With TASK, we obtain for an O vacancy near the amorphous SiO2/β-Ga2O3(-201) interface (0.9 Å into β-Ga2O3 from interface 2, site bonded to 3 Ga) (remark: one site in one model; not converged with the cell's size; the same calculation in HSE06 missed its lab check) a (+2/0) charge transition level above the VBM of β-Ga2O3 of 1.70 eV.
Calculations on the N-decorated V_O near the interface between amorphous Al2O3 and the (-201) face of β-Ga2O3 (0.7 Å deep in a-Al2O3, measured from interface 2) with TASK (remark: one site in one model; a metastable level in HSE06; the defect moves or rebonds away from this site; includes a wider rearrangement of the stack; an unsure charge correction; the same calculation in HSE06 missed its lab check) yield a (+4/+3) charge transition level above the VBM of β-Ga2O3 of 1.06 eV.